According to HSE06+SOC, mobile electrons in C₅H₅Cs in Pnma has a maximum PF/τ at 300 K of 11 ×10¹⁰ W/(m K² s), a maximum PF/τ at 600 K of 30 ×10¹⁰ W/(m K² s) and a maximum PF/τ at 900 K of 44 ×10¹⁰ W/(m K² s).

According to r²SCAN, fluorite-type CoSi2 in Fm-3m has an electron-phonon coupling parameter λep of 0.39, a percentage of the electron-phonon coupling constant λ from the three lowest branches of 52 %, a critical temperature for superconductivity of 0.40 K, an anisotropic superconducting transition temperature of 0.48 K, a Tc (McMillan) of 0.48 K and a Tc^AD of 0.49 K. Experiment gives CoSi2 (Fm-3m) a superconducting temperature of 1.22 K.

According to r²SCAN, Rb₂PdF₄ in P4/mmm has a lattice vibrational free energy at 50 K of 37 meV per atom, a lattice vibrational free energy at 100 K of 32 meV per atom, a lattice vibrational free energy at 200 K of 11 meV per atom, a lattice vibrational free energy at 298 K of -20 meV per atom, a lattice vibrational free energy at 600 K of -156 meV per atom and a lattice vibrational free energy at 1000 K of -394 meV per atom.

At the r²SCAN+SOC level, valence-band holes in In₂SiTe in I-42d (remark: The undoped crystal's own electrons and holes change the coefficient by 10 μV/K or more up to 10¹⁸ per cm³ at 900 K, and the second set's often at heavier doping and lower temperature too. Those values hang on the gap, and on giving electrons and holes the same relaxation time. r2SCAN usually makes a gap too narrow. HSE06 gives these bands a gap of 0.98 eV) shows a Seebeck coefficient (1e+18 cm⁻³ doping, 300 K) of 396 μV K⁻¹, a Seebeck coefficient (1e+19 cm⁻³ doping, 300 K) of 229 μV K⁻¹, a Seebeck coefficient (1e+20 cm⁻³ doping, 300 K) of 106 μV K⁻¹ and a Seebeck coefficient (1e+21 cm⁻³ doping, 300 K) of 38 μV K⁻¹.